{"formula": "PbTe", "case": "2D form", "xc": "optB88-vdW", "EA [eV]": 3.46}
{"formula": "Ge₂CrMoTe₆", "case": "2D form", "xc": "DFT (PBE)", "EA [eV]": 4.80}